Simulation summary

The reaction Ge-H* + GaMe3 → Ge-Me* + GaHMe2 (ligand's swap with surface hydrogen) on Ge(100)-(2×1), with one H on each dimer atom (1.28 nm² cell) was studied in RPBE//r²SCAN+rVV10 (remark: not checked against measurements), where its energy of adsorption before reaction, with negative values for bound states equals 0.37 eV, its overall reaction energy, from separated reactants to separated products equals 0.09 eV, its energy of the adsorbed products relative to the separated reactants, before desorption equals 0.57 eV and its desorption energy E_des (gaseous product) equals -0.47 eV.

Within RPBE//r²SCAN+rVV10, the ligand transfer F* + AlCl3 → Cl* + AlFCl2, which hands Cl to a top Si atom (originally bonded to 3 N and 1 F) on β-Si3N4(0001) at a coverage of 6.0 F nm⁻² plus 6.0 NH nm⁻² (1.50 nm^2 surface supercell) (remark: not checked against measurements) is found to have an energy of adsorption before the reaction step (negative if bound) of -0.07 eV, a net reaction energy including product desorption, relative to the separated reactants of 0.48 eV, a ΔE from separated reactants to adsorbed products, prior to desorption of 0.35 eV and a desorption energy of the product molecule of 0.13 eV.

The reaction O-B(OMe)2* + H2O → O-B(OH)(OMe)* + MeOH (co-reactant's ligand exchange; following O-H* + B(OMe)3 → O-B(OMe)2* + MeOH; the grafted B is bonded to one O of the surface) on SiO2(101) (α-cristobalite, 4.9 single silanols/nm²) (slab area 1.63 nm² per cell) was studied in HSE06-D3(BJ)//r²SCAN+rVV10 (remark: not checked against measurements), where its energy change on reactant adsorption (adsorbed minus separated) equals -0.74 eV, its energy of the separated products relative to the separated reactants equals 0.29 eV, its E_rxn at the preferred site among those considered (non-interacting reactants to non-interacting products) equals 0.04 eV, its reaction energy ΔE_r before product desorption, referenced to the separated reactants equals -0.43 eV and its desorption energy of the gaseous byproduct equals 0.72 eV.

Within HSE06-D3(BJ)//r²SCAN+rVV10, the reaction Sb(CH3)3(g) → Sb(CH3)2* + CH3* (dissociative adsorption) at the two atoms of one dimer (bare Si and bare Si) on otherwise saturated H/Si(001)-(2×1) surface (slab area 2.36 nm² per cell) (remark: not checked against measurements) is found to have an energy change on reactant adsorption (adsorbed minus separated) of -1.74 eV and a reaction energy ΔE (separated reactants → product) of -3.26 eV.